Simulation summary

## scandium sesquiselenide (space group P21/m, #11)
vdW-DF2 results
hole mass (harmonic mean over directions): 0.520 m_e

## Na4H4TeS3 (space group Cm, #8)
PBEsol results
hole mass (harmonic mean over directions): 0.944 m_e

## CuAgB2S4 (space group I-4, #82)
LDA (VWN) results
hole mass (harmonic mean over directions): 0.760 m_e

## NaIH6 (space group R-3m, #166)
PBEsol results
hole mass (harmonic mean over directions): 0.510 m_e